First-principles data

LAK on r2SCAN geometries predicts that a Ga atom (bonded to 4 O at 1.83 to 1.90 Å) in a-InGaZnO$_4$ at a low density of 5.24 g/cm³ (undefected host, quenched structure no. 7) (remark: such values missed their lab check; a learned potential made the glass) has a quadrupole coupling C_Q of ⁷¹Ga of -16.0 MHz.